Q: What does PBE+D3(BJ) give for a sheet of AgF2 (silver(II) fluoride) (P2_1/c, No. 14) (number of layers: 1) (remark: doubtful)?
A: The lattice parameter along the a axis is 3.950 Å.

Q: What does GGA-PBEsol give for Sc2InGaAl2N6 (C2)?
A: The volume per atom is 10.3 Å³ per atom.

Task: estimate the r²SCAN+D3(BJ) result for a sheet of W2MoReS8 (Pm) (2 layers).
Answer: computed band gap Eg 0.00 eV

Q: What does r²SCAN give for a sheet of ordered In0.5Ga0.5Se (R3m, No. 160) (2 monolayers)?
A: The computed band gap Eg is 1.41 eV.

Task: estimate the HSE06@PBE result for the (10-10) face of 6H-zinc sulphide (d_slab = 7.8 Å).
Answer: computed band gap Eg 1.99 eV
In experiments on bulk ZnS (6H, P63mc), the band gap is 3.84 eV.

Task: estimate the GGA-PBEsol result for the Bi_Sb defect (site 1 of 3) in ordered InAs0.5Sb0.5 (P3m1, No. 156) (1 out of 9).
Answer: computed energy of the lowest unoccupied state relative to the highest occupied state 0.020 eV

Task: estimate the MACE-MPA-0 (machine-learned potential) result for Co6Pd (C2/m).
Answer: volume per atom 11.7 Å³ per atom

Task: estimate the SevenNet-0 (machine-learned potential) result for ordered NaTa0.75Nb0.25O3 (Im-3m, No. 229).
Answer: formation energy -2.61 eV/atom

Q: What does GGA-PBEsol give for the Hg_Al defect in ordered Sc0.75Al0.25N (R-3m, No. 166) (1 out of 4)?
A: The substitution energy E_sub is 6.83 eV.

Q: What does HSE06@PBE give for Te substituting for Se (site 3 of 3) in W2SSe3 (P-6m2) (1 in 18) (remark: doubtful)?
A: The computed largest Eg near the Fermi energy is 0.953 eV.

Q: What does r²SCAN give for the (010) face of HfSiO4 (hafnium silicate) (Cmmm, No. 65) (d_slab = 12.9 Å)?
A: The E_vac − E_CBM is 5.37 eV.

Q: What does GGA-PBE give for Cl1 Cs1 I2 Sr1 (Pm, No. 6)?
A: The volume per atom is 48.4 Å³ per atom.

Q: What does GGA-PBEsol give for the (11-20) face of As1 Ga3 P2 (P3m1, No. 156) (d_slab = 5.8 Å)?
A: The E_vac − E_CBM is 5.01 eV.

Task: estimate the SevenNet-l3i5 (machine-learned potential) result for BeZn3O4 (Cm).
Answer: incompressibility 140 GPa

Q: What does rev-vdW-DF2 give for the (11-20) face of Co1 Ni1 Si4 (R-3m, No. 166) (d_slab = 3.8 Å) (remark: doubtful: it includes the strain energy of another functional's geometry)?
A: The surface formation energy is 1.67 J/m^2.

Task: estimate the DFT-LDA result for cubic perovskite cesium cadmium fluoride.
Answer: computed band gap Eg 2.94 eV